Calculated properties

| formula | symmetry | case | theory | remark | result |
|---|---|---|---|---|---|
| clean (110) surface of molybdenum | - | C atom (bonded to 3 H and C; C-C 1.50 Å) of intact adsorbed acetone, adsorption density 0.89 nm⁻² | RPBE ΔSCF on r2SCAN+rVV10 geometries | - | core-level C 1s binding energy (from the Fermi level, calibrated to one measured line) 284.68 eV |
| gas-phase abstraction Ru(dmpd)2 + CH3 → Ru(CH3C(CH2)CHC(CH2)CH2)(dmpd) + CH4 | - | dmpd: 2,4-dimethylpentadienyl | PW6B95-D3(BJ)//ωB97X-D3(BJ) | the same calculation in ωB97M-V missed its lab check on transition metals' reaction enthalpies | reaction enthalpy at 298 K -33.0 kJ/mol |
| the reaction SiH4* → SiH3* + H* on Ni-terminated δ-Ni2Si(100) (axes b < a < c) | - | - | rev-vdW-DF2 | - | Si-H distance in the transition state (breaking bond) 2.10 Å; magnitude of the transition state's imaginary frequency (rigid slab) 310 cm-1; net Bader charge on the adsorbate in the transition state 0.00 e; zero-point correction to the forward barrier -0.04 eV |
| BH2(ads) → BH(ads) + H(ads) on the Ru(10-11) surface | - | - | harmonic transition-state theory on RPBE//rev-vdW-DF2 | - | log10 of the forward rate constant in s⁻¹ (200 °C) 12.7; log10 of the forward rate constant in s⁻¹ (300 °C) 12.8; log10 of the forward rate constant in s⁻¹ (400 °C) 12.8; log10 of the backward rate constant in s⁻¹ (300 °C, per site at unit coverages) 9.0 |
| gaseous HfF4(C2H4) | - | name: (ethylene)tetrafluorohafnium | binary-encounter-Bethe (BEB) theory on Hartree-Fock orbitals with an ωB97M-V threshold | not checked against measurements; Hartree-Fock's electronic state may differ from DFT's | total electron-impact ionization cross section at 100 eV 11.2 Å²; total electron-impact ionization cross section at 200 eV 10.0 Å²; total electron-impact ionization cross section at 500 eV 6.48 Å²; total electron-impact ionization cross section at 1000 eV 4.09 Å² |
| (OH + H)/Ge(100)-(2×1) with one pair on every dimer and all pairs oriented alike along the row | - | band of the rock of CH3 bonded to Si (mixed with the antisymmetric Si-C stretch of CH3 bonded to Si; the 3rd highest in wavenumber of 3 such; 3 modes per cell) at the reacting site after the step O-H* + SiMe3(NMe2) → O-SiMe3* + HNMe2, 1.3 nm² per periodic cell | r2SCAN+rVV10 | the product may have lower forms | harmonic wavenumber (intensity-weighted mean) 686 cm-1; harmonic wavenumber with D in place of H 547 cm-1 |
| a-Al2O3 (7.2 OH/nm²) | - | W(CO)6 adsorbed on a full inhibitor layer of (dimethylamino)trimethylsilane (bound by SiMe3(NMe2) + H* → SiC3H9* + C2H7N; 2.7 per nm²), less one molecule per cell,, in-plane cell area 1.11 nm² | transition-state theory on optB88-vdW//r2SCAN+rVV10 | not checked against measurements; one patch of a glass that a learned potential made; the slab has a lower form; with estimated vibrations | Arrhenius activation energy of molecular desorption (250 °C) 0.75 eV; log10 of the rate constant of molecular desorption in s⁻¹ (150 °C) 7.6; log10 of the rate constant of molecular desorption in s⁻¹ (250 °C) 9.3; log10 of the rate constant of molecular desorption in s⁻¹ (350 °C) 10.5 |
| non-crystalline In–Ga–Zn oxide with [In]:[Ga]:[Zn] = 3:1:2 | - | O atom (bonded to 1 In, 1 Ga and 2 Zn; 3.15 Å from the defect) at an O vacancy holding one H (charge -1; as H on metal; the missing O was bonded to 1 In, 1 Ga and 2 Zn; nearest metals Zn at 1.9 Å, Ga at 1.9 Å, Zn at 2.4 Å, In at 3.2 Å and Ga at 3.4 Å) | DFT-r2SCAN | not checked against measurements; a learned potential made the glass; it may ionize in a larger cell; metals trap two of the electrons, and in HSE06 such forms are almost never as stable as charge +1; without the cell's charged background, about 0.2 eV higher per unit of positive charge; with the core hole its sign may differ | initial-state O 1s binding-energy shift (relative to its element's mean in the defect-free film) 0.53 eV; initial-state O 1s binding-energy shift (relative to the same atom without the defect) 0.07 eV |
| gaseous Mo(CO)4(N2)⁻ | - | doublet, anion of: tetracarbonyl(dinitrogen)molybdenum | ωB97X-D3(BJ) | - | zero-point energy 1.099 eV |
| non-crystalline In–Ga–Zn oxide with [In]:[Ga]:[Zn] = 4:2:3 | - | O atom (bonded to 2 In and 1 Zn; 2.95 Å from the defect) at an O vacancy holding one H (charge +1; as H on metal; the missing O was bonded to 1 In, 1 Ga and 2 Zn; nearest metals Ga at 1.7 Å, Zn at 2.1 Å, In at 2.5 Å, Zn at 2.8 Å and Zn at 3.5 Å) | DFT-r2SCAN | such values missed their lab check; a learned potential made the glass | quadrupole coupling C_Q of ¹⁷O 4.67 MHz; field-gradient asymmetry η 0.56 |
| reaction Ir(EtCp)(cod)* → Ir(cyclo[C(CHCH3)CHCHCHCH])(cod)* + H* on Ir(111) precovered with 0.6 (EtCp) per nm² | - | 1.61 nm² cell, cod: 1,5-cyclooctadiene | optB88-vdW//rev-vdW-DF2 | the same calculation in rev-vdW-DF2 missed its lab check on clean surfaces' barriers | activation barrier from the adsorbed reactant 0.95 eV |
| titanium monosilicide (TiSi) | #62 | V_Ti–H complex, 3 Ti and 4 Si around the H atom, energy to form the vacancy counted, H2 gas as the H source, removed Ti placed in a pure Ti reservoir | PBEsol on rescaled r2SCAN geometries | not checked against measurements | solution energy (without zero-point energy) 3.19 eV; solution energy (with zero-point energy from r2SCAN) 3.22 eV |
| amorphous InGaZnO4 (a-InGaZnO4) | - | H atom (of a hydroxyl; nearest O at 0.979 and 2.11 Å; its O has Zn at 2.00 Å (which has 4 O), Zn at 2.15 Å (4 O), In at 2.18 Å (6 O)) at interstitial H (charge +1; as a hydroxyl; nearest metals Zn at 2.5 Å, Zn at 2.5 Å, In at 2.6 Å, Zn at 2.7 Å and Ga at 3.1 Å) | LAK on r2SCAN geometries | such values missed their lab check, which had only other elements; a learned potential made the glass; includes a lasting rearrangement of the glass | quadrupole coupling C_Q of ²H 0.256 MHz; field-gradient asymmetry η 0.07 |
| gas-phase ion-pair dissociation e⁻ + H3PO3 → PO(OH)2⁺ + H⁻ + e⁻ | - | parent molecule: phosphonic acid | CCSD(T)//ωB97X-D3(BJ) | not checked against measurements | thermochemical threshold energy at 0 K 11.31 eV |
| SiO2 (amorphous, dried, strained and exposed Si, free OH: 1.4/nm²) | - | I atom (in HfI4; bonded to Hf, and to Si of the surface) of reacted HfI4 (inserted into a surface Si-O bond), adsorption density 0.69 nm⁻² | PBEsol ΔSCF on r2SCAN+rVV10 geometries | not checked against measurements; one small patch, and a learned potential made the glass; the surface is metastable, as it has a lower form; other products may be lower | core-level I 3d5/2 binding-energy shift (relative to I bonded to Hf in gaseous HfI4) -0.12 eV |
| gas-phase dissociative ionization e⁻ + InMe(O2CH) → In(O2CH)⁺ + CH3 + 2 e⁻ | - | - | B2GP-PLYP-D3(BJ)//ωB97X-D3(BJ) | not checked against measurements | thermochemical threshold energy at 0 K 9.76 eV |
| the gas-phase dissociative ionization e⁻ + AsHCl2 → AsCl2⁺ + H + 2 e⁻ | - | - | PBE0-D3(BJ)//ωB97X-D3(BJ) | not checked against measurements | thermochemical threshold energy at 0 K 11.32 eV |
| ScAl7N8 | #8 | H substitutional on N, ordered alloy, 4b site with 3 Al and 1 Sc nearest neighbors at an average distance of 1.91 Å | DD-RSH-CAM | - | distance from the H atom to its nearest neighbour, Al (charge +2) 1.96 Å; displacement of the H atom from the lattice site (charge +2) 0.23 Å; distance from the H atom to its nearest neighbour, Al (charge +1) 1.79 Å; displacement of the H atom from the lattice site (charge +1) 0.68 Å; distance from the H atom to its nearest neighbour, Al (charge 0) 1.72 Å; displacement of the H atom from the lattice site (charge 0) 1.30 Å |
| amorphous ternary oxide containing gallium and zinc in a mole ratio of 2 to 1 | - | Ga atom (bonded to 4 O and 1 H; to 4 O without the defect; 2.13 Å from the defect) at interstitial H (charge -1; as H on metal; nearest metals Ga at 1.6 Å, Ga at 2.1 Å, Ga at 2.9 Å, Zn at 3.1 Å and Zn at 3.2 Å) | DFT-r2SCAN | not checked against measurements; a learned potential made the glass; usually not the lowest form at this charge; includes a lasting rearrangement of the glass; without the cell's charged background, about 0.2 eV higher per unit of positive charge; with the core hole its sign may differ | initial-state Ga 1s binding-energy shift (relative to its element's mean in the defect-free film) -0.20 eV; initial-state Ga 1s binding-energy shift (relative to the same atom without the defect) -0.03 eV |
| S at the Ir(111)/TaN(0001) coincidence interface with Ta-terminated WC-type TaN | - | one solute per 1.02 nm² of interface, lattice-matched at 16:13 surface cells with a 13.9° twist, mismatch strain of 2.7% and 2.7% taken up by TaN | DFT-PBEsol | the same calculation in r2SCAN missed its lab check; an idealized interface, with no sites tried inside the TaN; the conductor would break within itself first | Rice-Wang change in the work of separation per solute atom (negative if embrittling) (solute on the Ir fracture surface) -3.76 eV |
| non-crystalline In–Ga–Zn oxide with [In]:[Ga]:[Zn] = 2:1:2 | - | O atom (bonded to 3 In; 3.22 Å from the defect) at an O vacancy (charge 0; the missing O was bonded to 1 In and 2 Ga; nearest metals Ga at 1.2 Å, In at 1.9 Å, Ga at 2.1 Å, Ga at 3.3 Å and Zn at 3.4 Å) | DFT-r2SCAN | such values missed their lab check; a learned potential made the glass; it may ionize in a larger cell | quadrupole coupling C_Q of ¹⁷O 4.71 MHz; field-gradient asymmetry η 0.58 |
| aq. reaction producing SiF3(ONH2) + Si(OH)4 from NH2OH + Si(OH)3(OSiF3) | - | 1 M undissociated species in pure water, implicit solvent only | ωB97M-V/C-PCM//B3LYP-D4 | checked against only a few measurements | Gibbs energy of reaction at 25 °C 21.2 kJ/mol |
| δ-phase ZnCl2(100) | - | reaction Zn(PMe3)* + PMe3(g) → Zn(PMe3)2* at a top Zn atom (originally bonded to 4 Cl), 1.82 nm² slab cell | HSE06-D3(BJ)//r2SCAN+rVV10 | not checked against measurements; a state may be metastable | reaction energy of the ligand's uptake -0.81 eV |
| non-crystalline In–Ga–Zn oxide with [In]:[Ga]:[Zn] = 3:1:1 | - | Zn atom (neighbours O at 1.93, 1.94, 1.99 and 2.06 Å; nearest metal In at 2.96 Å; 2.71 Å from the defect) at interstitial H (charge +1; as a hydroxyl; nearest metals Ga at 2.4 Å, Zn at 2.7 Å, Zn at 2.8 Å, Zn at 2.9 Å and Ga at 3.0 Å) | LAK ΔSCF on r2SCAN geometries | not checked against measurements; a learned potential made the glass; without the cell's charged background, about 0.2 eV higher per unit of positive charge | core-level Zn 2p binding-energy shift (relative to its element's mean in the defect-free film) 0.29 eV |